r²SCAN+rVV10 gives CuC<sub>2</sub>S<sub>2</sub>O<sub>6</sub>F<sub>6</sub> in P-1 a second-order elastic constant C<sub>44</sub> of 10.9 GPa, a second-order elastic constant C<sub>55</sub> of 5.3 GPa, a second-order elastic constant C<sub>66</sub> of 15.4 GPa, a second-order elastic constant C<sub>14</sub> of -0.4 GPa, a second-order elastic constant C<sub>15</sub> of 0.5 GPa and a second-order elastic constant C<sub>16</sub> of 1.9 GPa.
r2SCAN gives Ca<sub>2</sub>NiP<sub>2</sub> in C2/m a second-order elastic constant C<sub>44</sub> of 40.0 GPa, a second-order elastic constant C<sub>55</sub> of 62.8 GPa, a second-order elastic constant C<sub>66</sub> of 39.1 GPa, a second-order elastic constant C<sub>15</sub> of -15.6 GPa, a second-order elastic constant C<sub>25</sub> of 5.2 GPa and a second-order elastic constant C<sub>35</sub> of -11.7 GPa.
r²SCAN+U+rVV10 predicts that CoO<sub>2</sub> in C2/m has a second-order elastic constant C<sub>44</sub> of 11.6 GPa, a second-order elastic constant C<sub>55</sub> of 13.5 GPa, a second-order elastic constant C<sub>66</sub> of 122 GPa, a second-order elastic constant C<sub>15</sub> of 5.2 GPa, a second-order elastic constant C<sub>25</sub> of -5.1 GPa and a second-order elastic constant C<sub>35</sub> of 0.1 GPa.
r2SCAN gives KSnF3 in P-1 a second-order elastic constant C<sub>45</sub> of -0.5 GPa, a second-order elastic constant C<sub>46</sub> of 3.2 GPa and a second-order elastic constant C<sub>56</sub> of 1.7 GPa.
r²SCAN+rVV10 gives SrCaTe2 in R-3m a second-order elastic constant C<sub>11</sub> of 70.2 GPa, a second-order elastic constant C<sub>12</sub> of 19.9 GPa, a second-order elastic constant C<sub>13</sub> of 26.9 GPa, a second-order elastic constant C<sub>33</sub> of 63.9 GPa, a second-order elastic constant C<sub>44</sub> of 32.7 GPa and a second-order elastic constant C<sub>14</sub> of 10.0 GPa.
r2SCAN gives CsKC2 in Pnma a second-order elastic constant C<sub>11</sub> of 28.4 GPa, a second-order elastic constant C<sub>12</sub> of 13.4 GPa, a second-order elastic constant C<sub>13</sub> of 12.6 GPa, a second-order elastic constant C<sub>22</sub> of 37.1 GPa, a second-order elastic constant C<sub>23</sub> of 17.9 GPa and a second-order elastic constant C<sub>33</sub> of 27.1 GPa.
r²SCAN+rVV10 predicts that C7H6CoN4 in C2/c has a second-order elastic constant C<sub>11</sub> of 52.5 GPa, a second-order elastic constant C<sub>12</sub> of 24.8 GPa, a second-order elastic constant C<sub>13</sub> of 19.6 GPa, a second-order elastic constant C<sub>22</sub> of 21.9 GPa, a second-order elastic constant C<sub>23</sub> of 12.9 GPa and a second-order elastic constant C<sub>33</sub> of 21.8 GPa.
r2SCAN gives Cu<sub>3</sub>(AsO<sub>4</sub>)<sub>2</sub> in P-1 a second-order elastic constant C<sub>24</sub> of 12.9 GPa, a second-order elastic constant C<sub>25</sub> of 17.1 GPa, a second-order elastic constant C<sub>26</sub> of -38.3 GPa, a second-order elastic constant C<sub>34</sub> of 28.8 GPa, a second-order elastic constant C<sub>35</sub> of 30.7 GPa and a second-order elastic constant C<sub>36</sub> of -12.2 GPa.
r2SCAN gives Sc4CuC2 in Cmcm a second-order elastic constant C<sub>11</sub> of 200 GPa, a second-order elastic constant C<sub>12</sub> of 74.4 GPa, a second-order elastic constant C<sub>13</sub> of 62.1 GPa, a second-order elastic constant C<sub>22</sub> of 169 GPa, a second-order elastic constant C<sub>23</sub> of 74.0 GPa and a second-order elastic constant C<sub>33</sub> of 183 GPa.
r2SCAN gives TaPdPt<sub>6</sub> in P4/mmm a second-order elastic constant C<sub>11</sub> of 394 GPa, a second-order elastic constant C<sub>12</sub> of 164 GPa, a second-order elastic constant C<sub>13</sub> of 225 GPa, a second-order elastic constant C<sub>33</sub> of 367 GPa, a second-order elastic constant C<sub>44</sub> of 124 GPa and a second-order elastic constant C<sub>66</sub> of 69.1 GPa.
r2SCAN gives Ca<sub>3</sub>PtAg<sub>2</sub> in Cmmm a second-order elastic constant C<sub>11</sub> of 82.2 GPa, a second-order elastic constant C<sub>12</sub> of 31.9 GPa, a second-order elastic constant C<sub>13</sub> of 37.3 GPa, a second-order elastic constant C<sub>22</sub> of 81.6 GPa, a second-order elastic constant C<sub>23</sub> of 37.0 GPa and a second-order elastic constant C<sub>33</sub> of 67.3 GPa.
r²SCAN+rVV10 gives BaSr<sub>2</sub>In<sub>2</sub>Sb<sub>4</sub> in C2/m a second-order elastic constant C<sub>11</sub> of 61.3 GPa, a second-order elastic constant C<sub>12</sub> of 24.2 GPa, a second-order elastic constant C<sub>13</sub> of 13.4 GPa, a second-order elastic constant C<sub>22</sub> of 62.2 GPa, a second-order elastic constant C<sub>23</sub> of 30.9 GPa and a second-order elastic constant C<sub>33</sub> of 63.1 GPa.
r2SCAN gives CaSeO<sub>3</sub> in P2<sub>1</sub> a second-order elastic constant C<sub>44</sub> of 18.6 GPa, a second-order elastic constant C<sub>55</sub> of 13.9 GPa, a second-order elastic constant C<sub>66</sub> of 14.8 GPa, a second-order elastic constant C<sub>15</sub> of -0.7 GPa, a second-order elastic constant C<sub>25</sub> of 4.8 GPa and a second-order elastic constant C<sub>35</sub> of -10.3 GPa.
r²SCAN+U gives Pb<sub>2</sub>CrF<sub>7</sub> in P2<sub>1</sub>/c a second-order elastic constant C<sub>44</sub> of 26.6 GPa, a second-order elastic constant C<sub>55</sub> of 28.3 GPa, a second-order elastic constant C<sub>66</sub> of 14.9 GPa, a second-order elastic constant C<sub>15</sub> of 13.9 GPa, a second-order elastic constant C<sub>25</sub> of -4.9 GPa and a second-order elastic constant C<sub>35</sub> of 5.0 GPa.
r2SCAN predicts that Sc<sub>5</sub>PdAg<sub>4</sub> in P4/mmm has a second-order elastic constant C<sub>11</sub> of 129 GPa, a second-order elastic constant C<sub>12</sub> of 77.6 GPa, a second-order elastic constant C<sub>13</sub> of 78.0 GPa, a second-order elastic constant C<sub>33</sub> of 126 GPa, a second-order elastic constant C<sub>44</sub> of 43.7 GPa and a second-order elastic constant C<sub>66</sub> of 43.2 GPa.
r²SCAN+rVV10 predicts that C10H22O2 in P21/c has a second-order elastic constant C<sub>11</sub> of 20.2 GPa, a second-order elastic constant C<sub>12</sub> of 8.4 GPa, a second-order elastic constant C<sub>13</sub> of 14.2 GPa, a second-order elastic constant C<sub>22</sub> of 33.6 GPa, a second-order elastic constant C<sub>23</sub> of 8.9 GPa and a second-order elastic constant C<sub>33</sub> of 22.9 GPa.
r2SCAN gives ThGa<sub>2</sub> in P6/mmm a second-order elastic constant C<sub>11</sub> of 195 GPa, a second-order elastic constant C<sub>12</sub> of 58.3 GPa, a second-order elastic constant C<sub>13</sub> of 67.2 GPa, a second-order elastic constant C<sub>33</sub> of 141 GPa and a second-order elastic constant C<sub>44</sub> of 83.3 GPa.
r2SCAN gives Sc<sub>2</sub>RuRh in Fm-3m a second-order elastic constant C<sub>11</sub> of 273 GPa, a second-order elastic constant C<sub>12</sub> of 92.4 GPa and a second-order elastic constant C<sub>44</sub> of 55.5 GPa.
r2SCAN predicts that ZrPd6Sn in P4/mmm has a second-order elastic constant C<sub>11</sub> of 252 GPa, a second-order elastic constant C<sub>12</sub> of 135 GPa, a second-order elastic constant C<sub>13</sub> of 138 GPa, a second-order elastic constant C<sub>33</sub> of 243 GPa, a second-order elastic constant C<sub>44</sub> of 88.5 GPa and a second-order elastic constant C<sub>66</sub> of 86.7 GPa.
r2SCAN gives Y4NiGa12 in Im-3m a second-order elastic constant C<sub>11</sub> of 159 GPa, a second-order elastic constant C<sub>12</sub> of 47.7 GPa and a second-order elastic constant C<sub>44</sub> of 59.7 GPa.
r2SCAN gives Mg4Ag3Au in R-3m a second-order elastic constant C<sub>11</sub> of 137 GPa, a second-order elastic constant C<sub>12</sub> of 52.3 GPa, a second-order elastic constant C<sub>13</sub> of 38.3 GPa, a second-order elastic constant C<sub>33</sub> of 151 GPa, a second-order elastic constant C<sub>44</sub> of 28.3 GPa and a second-order elastic constant C<sub>14</sub> of -19.1 GPa.
r2SCAN gives BaPtF<sub>6</sub> in R-3m a second-order elastic constant C<sub>11</sub> of 89.2 GPa, a second-order elastic constant C<sub>12</sub> of 40.8 GPa, a second-order elastic constant C<sub>13</sub> of 34.5 GPa, a second-order elastic constant C<sub>33</sub> of 122 GPa, a second-order elastic constant C<sub>44</sub> of 20.6 GPa and a second-order elastic constant C<sub>14</sub> of -2.9 GPa.
r2SCAN predicts that Ba<sub>2</sub>Pt<sub>2</sub>In<sub>3</sub>Sn in Cm has a second-order elastic constant C<sub>46</sub> of 0.7 GPa.
r2SCAN gives FeNi3Ga2 in P-3m1 a second-order elastic constant C<sub>11</sub> of 299 GPa, a second-order elastic constant C<sub>12</sub> of 150 GPa, a second-order elastic constant C<sub>13</sub> of 105 GPa, a second-order elastic constant C<sub>33</sub> of 323 GPa, a second-order elastic constant C<sub>44</sub> of 41.3 GPa and a second-order elastic constant C<sub>14</sub> of -53.8 GPa.